Calculated properties

r2SCAN meta-GGA run on KBa3Bi4O12 (Pmm2) finished: transparency bandwidth above the lowest plasmon energy = 0.56 eV, spectral bandwidth of optical hyperbolicity = 0.00 eV, CIELAB chroma C*ab = 20, L* colour parameter = 33, a* (+ red, − green) = -10, b* value = -17